Q: What does HSE06 on r²SCAN geometries give for an O atom (bonded to 2 Ga and 1 Zn; 3.00 Å from the defect) at an O vacancy (charge 0; the missing O was bonded to 1 In, 1 Ga and 2 Zn; nearest metals Ga at 1.5 Å, Zn at 1.7 Å, In at 2.3 Å, Zn at 2.6 Å and Zn at 3.3 Å) in InGaZnO4 (amorphous) (remark: such values missed their lab check; a learned potential made the glass)?
A: The ¹⁷O quadrupole coupling constant (C_Q) is 6.23 MHz.